Simulation summary

amorphous oxide with a metal composition of In:Ga:Zn = 1:1:2, O atom (bonded to 2 Ga and 1 Zn; 3.36 Å from the defect) at interstitial H (charge -1; as H on metal; nearest metals Zn at 1.7 Å, Zn at 1.7 Å, Ga at 2.5 Å, Zn at 3.0 Å and Ga at 3.2 Å) / r2SCAN (remark: not checked against measurements; a learned potential made the glass; usually not the lowest form at this charge; without the cell's charged background, about 0.2 eV higher per unit of positive charge; with the core hole its sign may differ) / initial-state O 1s binding-energy shift (relative to its element's mean in the defect-free film) 0.16 eV / initial-state O 1s binding-energy shift (relative to the same atom without the defect) 0.01 eV
InGaZnO4 (amorphous, quench rate = 3 K/ps), O atom (bonded to 1 Ga and 3 Zn; 3.45 Å from the defect) at an O vacancy holding two H (charge +2; as one H on metal and a hydroxyl; the missing O was bonded to 2 In and 1 Zn; nearest metals In at 2.1 Å, Zn at 2.1 Å, In at 2.2 Å, Ga at 2.9 Å and Zn at 3.4 Å) / r2SCAN (remark: not checked against measurements; a learned potential made the glass; without the cell's charged background, about 0.2 eV higher per unit of positive charge; with the core hole its sign may differ) / initial-state O 1s binding-energy shift (relative to its element's mean in the defect-free film) 0.65 eV / initial-state O 1s binding-energy shift (relative to the same atom without the defect) -0.06 eV
amorphous oxide with a metal composition of In:Ga:Zn = 4:2:3, O atom (bonded to 2 In and 2 Zn; 2.78 Å from the defect) at an O vacancy holding one H (charge +1; as H on metal; the missing O was bonded to 3 In and 1 Zn; nearest metals In at 2.1 Å, In at 2.3 Å, Zn at 2.3 Å, In at 2.4 Å and Zn at 3.2 Å) / r2SCAN (remark: not checked against measurements; a learned potential made the glass; without the cell's charged background, about 0.2 eV higher per unit of positive charge; with the core hole its sign may differ) / initial-state O 1s binding-energy shift (relative to its element's mean in the defect-free film) 0.46 eV / initial-state O 1s binding-energy shift (relative to the same atom without the defect) 0.11 eV
amorphous gallium-zinc oxide (5:1 Ga:Zn), O atom (bonded to 3 Ga; 3.93 Å from the defect) at an O vacancy holding two H (charge +2; as one H on metal and a hydroxyl; the missing O was bonded to 2 Ga and 2 Zn; nearest metals Ga at 1.8 Å, Zn at 2.2 Å, Ga at 2.3 Å, Zn at 2.5 Å and Ga at 3.2 Å) / r2SCAN (remark: not checked against measurements; a learned potential made the glass; without the cell's charged background, about 0.2 eV higher per unit of positive charge; with the core hole its sign may differ) / initial-state O 1s binding-energy shift (relative to its element's mean in the defect-free film) 0.14 eV / initial-state O 1s binding-energy shift (relative to the same atom without the defect) 0.23 eV
amorphous indium-zinc oxide (5:1 In:Zn), O atom (bonded to 4 In; 2.54 Å from the defect) at interstitial H (charge -1; as H on metal; nearest metals In at 2.0 Å, In at 2.0 Å, In at 2.7 Å, In at 3.1 Å and In at 3.2 Å) / r2SCAN (remark: not checked against measurements; a learned potential made the glass; usually not the lowest form at this charge; includes a lasting rearrangement of the glass; without the cell's charged background, about 0.2 eV higher per unit of positive charge; with the core hole its sign may differ) / initial-state O 1s binding-energy shift (relative to its element's mean in the defect-free film) 0.31 eV / initial-state O 1s binding-energy shift (relative to the same atom without the defect) -0.19 eV
amorphous indium-gallium oxide (1:1 In:Ga), O atom (bonded to 2 In and 1 Ga; 2.26 Å from the defect) at interstitial H (charge -1; as a hydroxyl; nearest metals Ga at 2.4 Å, In at 2.6 Å, Ga at 2.9 Å, Ga at 3.0 Å and Ga at 3.1 Å) / r2SCAN (remark: not checked against measurements; a learned potential made the glass; metals trap two of the electrons, and in HSE06 such forms are almost never as stable as charge +1; includes a lasting rearrangement of the glass; without the cell's charged background, about 0.2 eV higher per unit of positive charge; with the core hole its sign may differ) / initial-state O 1s binding-energy shift (relative to its element's mean in the defect-free film) 0.26 eV / initial-state O 1s binding-energy shift (relative to the same atom without the defect) 0.26 eV
amorphous oxide with a metal composition of In:Ga:Zn = 10:1:1, O atom (bonded to 4 In; to 3 In without the defect; 2.67 Å from the defect) at an O vacancy holding two H (charge 0; as two H on metals; the missing O was bonded to 4 In; nearest metals In at 2.1 Å, In at 2.2 Å, In at 2.3 Å, In at 2.3 Å and In at 3.4 Å) / r2SCAN (remark: not checked against measurements; a learned potential made the glass; with the core hole its sign may differ) / initial-state O 1s binding-energy shift (relative to its element's mean in the defect-free film) -0.12 eV / initial-state O 1s binding-energy shift (relative to the same atom without the defect) 0.01 eV
amorphous oxide with a metal composition of In:Ga:Zn = 2:1:2, O atom (neighbours Zn at 1.93 Å (which has 4 O), Zn at 2.02 Å (4 O), Zn at 2.05 Å (4 O), In at 2.26 Å (5 O); 3.93 Å from the defect) at an O vacancy holding one H (charge -1; as H on metal; the missing O was bonded to 3 In and 1 Ga; nearest metals Ga at 1.6 Å, In at 2.2 Å, In at 2.4 Å, In at 2.5 Å and Ga at 3.4 Å) / r2SCAN (remark: not checked against measurements; a learned potential made the glass; the structure isn't a minimum in HSE06; it may ionize in a larger cell; metals trap two of the electrons, and in HSE06 such forms are almost never as stable as charge +1; without the cell's charged background, about 0.2 eV higher per unit of positive charge; with the core hole its sign may differ) / initial-state O 1s binding-energy shift (relative to its element's mean in the defect-free film) -0.56 eV / initial-state O 1s binding-energy shift (relative to the same atom without the defect) -0.46 eV
amorphous indium-zinc oxide (1:3 In:Zn), O atom (bonded to 2 In and 2 Zn; 3.28 Å from the defect) at an O vacancy holding one H (charge +1; as H on metal; the missing O was bonded to 4 Zn; nearest metals Zn at 1.7 Å, Zn at 2.0 Å, Zn at 2.4 Å, Zn at 2.6 Å and Zn at 3.4 Å) / r2SCAN (remark: not checked against measurements; a learned potential made the glass; includes a lasting rearrangement of the glass; without the cell's charged background, about 0.2 eV higher per unit of positive charge; with the core hole its sign may differ) / initial-state O 1s binding-energy shift (relative to its element's mean in the defect-free film) 0.18 eV / initial-state O 1s binding-energy shift (relative to the same atom without the defect) 0.10 eV
amorphous oxide with a metal composition of In:Ga:Zn = 2:2:1, O atom (bonded to 1 Ga and 2 Zn; 3.21 Å from the defect) at interstitial H (charge -1; as H on metal; nearest metals Zn at 1.8 Å, In at 1.8 Å, Ga at 2.5 Å, Ga at 3.1 Å and In at 3.2 Å) / r2SCAN (remark: not checked against measurements; a learned potential made the glass; usually not the lowest form at this charge; without the cell's charged background, about 0.2 eV higher per unit of positive charge; with the core hole its sign may differ) / initial-state O 1s binding-energy shift (relative to its element's mean in the defect-free film) -0.31 eV / initial-state O 1s binding-energy shift (relative to the same atom without the defect) -0.12 eV
amorphous oxide with a metal composition of In:Ga:Zn = 5:1:3, O atom (bonded to 2 In and 2 Zn; 2.83 Å from the defect) at an O vacancy holding two H (charge +2; as one H on metal and a hydroxyl; the missing O was bonded to 3 In and 1 Zn; nearest metals In at 2.0 Å, In at 2.5 Å, In at 2.6 Å, Zn at 2.6 Å and In at 3.6 Å) / r2SCAN (remark: not checked against measurements; a learned potential made the glass; without the cell's charged background, about 0.2 eV higher per unit of positive charge; with the core hole its sign may differ) / initial-state O 1s binding-energy shift (relative to its element's mean in the defect-free film) 0.07 eV / initial-state O 1s binding-energy shift (relative to the same atom without the defect) 0.00 eV
amorphous oxide with a metal composition of In:Ga:Zn = 1:3:2, O atom (bonded to 2 In, 1 Ga and 1 Zn; 3.84 Å from the defect) at an O vacancy holding one H (charge -1; as H on metal; the missing O was bonded to 3 Ga; nearest metals Ga at 1.6 Å, Ga at 1.8 Å, Ga at 2.1 Å, Ga at 3.4 Å and Ga at 3.6 Å) / r2SCAN (remark: not checked against measurements; a learned potential made the glass; metals trap two of the electrons, and in HSE06 such forms are almost never as stable as charge +1; without the cell's charged background, about 0.2 eV higher per unit of positive charge; with the core hole its sign may differ) / initial-state O 1s binding-energy shift (relative to its element's mean in the defect-free film) 0.00 eV / initial-state O 1s binding-energy shift (relative to the same atom without the defect) -0.13 eV
amorphous gallium-zinc oxide (1:1 Ga:Zn), O atom (of a hydroxyl; neighbours Ga at 1.90 Å (which has 3 O), Ga at 2.02 Å (5 O); H at 0.976 Å; 0.98 Å from the defect) at an O vacancy holding two H (charge +2; as one H on metal and a hydroxyl; the missing O was bonded to 2 Ga and 2 Zn; nearest metals Ga at 1.8 Å, Zn at 2.6 Å, Zn at 2.9 Å, Ga at 3.0 Å and Zn at 3.1 Å) / r2SCAN (remark: not checked against measurements; a learned potential made the glass; without the cell's charged background, about 0.2 eV higher per unit of positive charge; with the core hole its sign may differ) / initial-state O 1s binding-energy shift (relative to its element's mean in the defect-free film) 0.65 eV / initial-state O 1s binding-energy shift (relative to the same atom without the defect) 0.86 eV
amorphous indium-zinc oxide (1:1 In:Zn), O atom (bonded to 3 In and 1 Zn; 2.83 Å from the defect) at an O vacancy holding one H (charge +1; as H on metal; the missing O was bonded to 4 In; nearest metals In at 2.1 Å, In at 2.1 Å, In at 2.4 Å, In at 2.5 Å and In at 3.6 Å) / r2SCAN (remark: not checked against measurements; a learned potential made the glass; without the cell's charged background, about 0.2 eV higher per unit of positive charge; with the core hole its sign may differ) / initial-state O 1s binding-energy shift (relative to its element's mean in the defect-free film) 0.02 eV / initial-state O 1s binding-energy shift (relative to the same atom without the defect) 0.29 eV
amorphous oxide with a metal composition of In:Ga:Zn = 3:1:1, O atom (bonded to 4 In; 3.09 Å from the defect) at interstitial H (charge +1; as a hydroxyl; nearest metals In at 2.6 Å, In at 2.7 Å, In at 2.8 Å, Ga at 2.8 Å and In at 3.0 Å) / r2SCAN (remark: not checked against measurements; a learned potential made the glass; without the cell's charged background, about 0.2 eV higher per unit of positive charge; with the core hole its sign may differ) / initial-state O 1s binding-energy shift (relative to its element's mean in the defect-free film) 0.24 eV / initial-state O 1s binding-energy shift (relative to the same atom without the defect) 0.28 eV
amorphous oxide with a metal composition of In:Ga:Zn = 1:3:6, O atom (neighbours Ga at 1.79 Å (which has 4 O), Zn at 1.93 Å (4 O), Zn at 1.99 Å (4 O); 3.57 Å from the defect) at an O vacancy holding one H (charge +1; as H on metal; the missing O was bonded to 1 In, 2 Ga and 1 Zn; nearest metals Ga at 1.8 Å, Zn at 1.9 Å, In at 2.6 Å, Ga at 2.9 Å and Ga at 3.3 Å) / r2SCAN (remark: not checked against measurements; a learned potential made the glass; includes a lasting rearrangement of the glass; without the cell's charged background, about 0.2 eV higher per unit of positive charge; with the core hole its sign may differ) / initial-state O 1s binding-energy shift (relative to its element's mean in the defect-free film) -0.60 eV / initial-state O 1s binding-energy shift (relative to the same atom without the defect) -0.92 eV
amorphous In-Ga-Zn oxide (In:Ga:Zn = 1:4:1), O atom (bonded to 2 Ga and 1 Zn; 3.55 Å from the defect) at an O vacancy holding one H (charge -1; as H on metal; the missing O was bonded to 3 Ga; nearest metals Ga at 1.8 Å, Ga at 2.2 Å, Ga at 2.4 Å, Ga at 2.8 Å and Zn at 3.2 Å) / r2SCAN (remark: not checked against measurements; a learned potential made the glass; it may ionize in a larger cell; metals trap two of the electrons, and in HSE06 such forms are almost never as stable as charge +1; without the cell's charged background, about 0.2 eV higher per unit of positive charge; with the core hole its sign may differ) / initial-state O 1s binding-energy shift (relative to its element's mean in the defect-free film) -0.49 eV / initial-state O 1s binding-energy shift (relative to the same atom without the defect) -0.61 eV
amorphous oxide with a metal composition of In:Ga:Zn = 3:2:1, O atom (bonded to 3 In and 1 Ga; 2.66 Å from the defect) at an O vacancy (charge 0; the missing O was bonded to 2 In and 2 Ga; nearest metals In at 2.1 Å, In at 2.1 Å, Ga at 2.1 Å, Ga at 2.4 Å and In at 3.5 Å) / r2SCAN (remark: not checked against measurements; a learned potential made the glass; with the core hole its sign may differ) / initial-state O 1s binding-energy shift (relative to its element's mean in the defect-free film) 0.21 eV / initial-state O 1s binding-energy shift (relative to the same atom without the defect) 0.17 eV
amorphous In-Zn oxide (In:Zn = 1:5), O atom (bonded to 1 In and 3 Zn; 3.20 Å from the defect) at an O vacancy holding one H (charge +1; as H on metal; the missing O was bonded to 4 Zn; nearest metals Zn at 1.9 Å, Zn at 2.0 Å, Zn at 2.0 Å, Zn at 2.8 Å and Zn at 3.1 Å) / r2SCAN (remark: not checked against measurements; a learned potential made the glass; without the cell's charged background, about 0.2 eV higher per unit of positive charge; with the core hole its sign may differ) / initial-state O 1s binding-energy shift (relative to its element's mean in the defect-free film) -0.06 eV / initial-state O 1s binding-energy shift (relative to the same atom without the defect) 0.03 eV
amorphous oxide with a metal composition of In:Ga:Zn = 4:1:1, O atom (bonded to 1 In, 1 Ga and 2 Zn; to 1 In, 1 Ga and 1 Zn without the defect; 3.20 Å from the defect) at an O vacancy holding two H (charge +2; as one H on metal and a hydroxyl; the missing O was bonded to 3 In and 1 Ga; nearest metals In at 2.2 Å, In at 2.2 Å, In at 2.3 Å, Ga at 2.4 Å and In at 3.1 Å) / r2SCAN (remark: not checked against measurements; a learned potential made the glass; without the cell's charged background, about 0.2 eV higher per unit of positive charge; with the core hole its sign may differ) / initial-state O 1s binding-energy shift (relative to its element's mean in the defect-free film) 0.66 eV / initial-state O 1s binding-energy shift (relative to the same atom without the defect) 0.63 eV
amorphous In-Ga-Zn oxide (In:Ga:Zn = 5:1:6), O atom (bonded to 2 In and 2 Zn; 2.27 Å from the defect) at interstitial H (charge +1; as a hydroxyl; nearest metals Zn at 2.3 Å, In at 2.4 Å, In at 2.5 Å, Zn at 2.6 Å and In at 3.0 Å) / r2SCAN (remark: not checked against measurements; a learned potential made the glass; without the cell's charged background, about 0.2 eV higher per unit of positive charge; with the core hole its sign may differ) / initial-state O 1s binding-energy shift (relative to its element's mean in the defect-free film) 0.36 eV / initial-state O 1s binding-energy shift (relative to the same atom without the defect) 0.13 eV
amorphous oxide with a metal composition of In:Ga:Zn = 1:2:1, O atom (bonded to 2 In and 1 Ga; 3.66 Å from the defect) at interstitial H (charge -1; as H on metal; nearest metals Zn at 1.7 Å, Ga at 1.9 Å, Zn at 2.6 Å, Ga at 2.9 Å and In at 3.0 Å) / r2SCAN (remark: not checked against measurements; a learned potential made the glass; usually not the lowest form at this charge; includes a lasting rearrangement of the glass; without the cell's charged background, about 0.2 eV higher per unit of positive charge; with the core hole its sign may differ) / initial-state O 1s binding-energy shift (relative to its element's mean in the defect-free film) -0.20 eV / initial-state O 1s binding-energy shift (relative to the same atom without the defect) 0.12 eV
amorphous oxide with a metal composition of In:Ga:Zn = 1:1:4, O atom (bonded to 1 In and 3 Zn; 2.98 Å from the defect) at an O vacancy holding one H (charge -1; as H on metal; the missing O was bonded to 1 In and 2 Zn; nearest metals Zn at 1.9 Å, Zn at 1.9 Å, In at 2.5 Å, Zn at 3.0 Å and Ga at 3.1 Å) / r2SCAN (remark: not checked against measurements; a learned potential made the glass; metals trap two of the electrons, and in HSE06 such forms are almost never as stable as charge +1; includes a lasting rearrangement of the glass; without the cell's charged background, about 0.2 eV higher per unit of positive charge; with the core hole its sign may differ) / initial-state O 1s binding-energy shift (relative to its element's mean in the defect-free film) -0.45 eV / initial-state O 1s binding-energy shift (relative to the same atom without the defect) -0.10 eV
amorphous gallium-zinc oxide (1:5 Ga:Zn), O atom (bonded to 3 Zn; 2.10 Å from the defect) at interstitial H (charge -1; as a hydroxyl; nearest metals Zn at 2.5 Å, Zn at 2.6 Å, Zn at 2.7 Å, Zn at 3.0 Å and Zn at 3.0 Å) / r2SCAN (remark: not checked against measurements; a learned potential made the glass; it may ionize in a larger cell; metals trap two of the electrons, and in HSE06 such forms are almost never as stable as charge +1; without the cell's charged background, about 0.2 eV higher per unit of positive charge; with the core hole its sign may differ) / initial-state O 1s binding-energy shift (relative to its element's mean in the defect-free film) -0.80 eV / initial-state O 1s binding-energy shift (relative to the same atom without the defect) 0.26 eV